Computed values

Q: What does EAM (force field) give for Co3Pt3Cu [Cm]?
A: The bulk modulus K is 210 GPa.

Q: What does SevenNet-0 (machine-learned potential) give for NbCo3Si2 [P4/mmm]?
A: The elastic stiffness coefficient c$_{11}$ is 206.2 GPa, the elastic stiffness coefficient c$_{12}$ is 218.6 GPa, the elastic stiffness coefficient c$_{13}$ is 203.0 GPa, the elastic stiffness coefficient c$_{33}$ is 319.4 GPa and the elastic stiffness coefficient c$_{44}$ is 62.30 GPa.

Q: What does r2SCAN give for AsOF [Cc, monoclinic] (+3% biaxial strain in the (100) plane, other dimensions held)?
A: The effective mass of electrons is 0.90 m₀.

Task: estimate the LDA result for Al$_{9}$Cu$_{2}$ [P2$_{1}$/c, monoclinic].
Answer: N(E) within ~0.4 eV of E$_{F}$ 0.345 states/eV per atom

Q: What does r2SCAN give for Li6UO6 [R-3m] (+3% biaxial strain in the (0001) plane, other dimensions held)?
A: The average nearest-neighbor distance ⟨d$_{NN}$⟩ is 1.996 Å, the minimum first-shell coordination distance d$_{min}$ of O is 1.987 Å and the distance from O to its farthest first-shell neighbor is 2.109 Å.

Q: What does rev-vdW-DF2 give for chromium(VI) fluoride (CrF$_{6}$) [R-3, rhombohedral]?
A: The calculated band gap E$_{g}$ is 1.75 eV.

Q: What does PBEsol give for SnCu3O4 [Pc]?
A: The N(E) within ~0.4 eV of E$_{F}$ is 0.527 states/eV per atom, the spin polarization around the Fermi energy is -27.43 % and the largest local spin magnetic moment μ$_{spin}$ is 0.323 μB.

Q: What does HISS give for Ni$_{4}$Fe$_{5}$Si$_{3}$ [Imm2, orthorhombic]?
A: The calculated band gap E$_{g}$ is 0.00 eV.